First-principles data

Formula & Symmetry & Case & Functional & Result & experiment \\
\hline
Fe2RhP & I-4, No. 82 & - & r²SCAN & volume per atom 12 Å^3/atom & - \\
NaTl2FeO6 & P2_1/c, No. 14 & - & r2SCAN+U & maximum atomic magnetic moment μ_max 2.68 μB; net magnetization 0.00 T; energy gain of the FM state over the most stable alternative spin configuration -6 meV per magnetic atom & - \\
CsNi3S4 & P6/mmm, No. 191 & - & HSE06 & computed band gap 0.0 eV & - \\
cubic spinel Cd2GeO4 & - & - & r2SCAN+U & mass per unit volume 6.85 g/cm^3 & Cd2GeO4 (olivine, Pnma): density 6.4 g/cm³ (direct density measurement) \\
MgZnS2 & P-4m2, No. 115 & - & HSE06 & computed band gap 3.8 eV & - \\
Ni3Al7 & Im-3m, No. 229 & - & r²SCAN & mass per unit volume 4.22 g/cm^3; decomposition energy ΔEd (compound minus competing phases) 34 meV/atom; atomisation energy per atom 4.36 eV atom⁻¹; density of states at the Fermi energy 0.26 per eV per atom & - \\
CeRu3Si2 & P6/mmm, No. 191 & no spin & r²SCAN & mass per unit volume 8.57 g/cm^3; atomisation energy per atom 6.06 eV atom⁻¹; density of states at the Fermi energy 0.811 per eV per atom & - \\
Ag3CrO4F & P-43m, No. 215 & - & HSE06 & computed minimum direct band gap 2.78 eV & - \\
Cs2AuBi & Cmcm & - & r2SCAN+rVV10 & formation energy -0.5 eV atom⁻¹ & - \\
La4Mn3I & Im-3m, No. 229 & - & GGA-PBE & maximum atomic magnetic moment μ_max 3.78 μB; net magnetization 0.48 T; absolute spin polarisation at the Fermi level 55 %; energy gain of the FM state over the most stable alternative spin configuration 40.5 meV per magnetic atom & - \\
CsFeO2 & Ima2, No. 46 & - & r2SCAN+U, at 0 K, by one route & spontaneous electric polarisation (Ps) 1.5 μC/cm2 & - \\
CsKAu2S4 & P4/mnc, No. 128 & element: K & PET-MAD, harmonic, on a structure that the potential relaxed and DFT didn't & minimum optical mode frequency at Γ from a machine-learning force field (MLFF, imaginary modes negative) 23 cm-1; highest Γ-point phonon frequency without LO-TO splitting (machine-learning potential) 333 cm-1; lowest cell-doubling zone-boundary phonon frequency (MLIP, imaginary modes shown as negative) 19 cm-1; largest imaginary phonon frequency from a machine-learning potential (given as negative, 0 if none) 0 cm-1; upper limit of the phonon spectrum predicted by an ML potential 341 cm-1; MLIP-predicted mean phonon wavenumber 167 cm-1 & - \\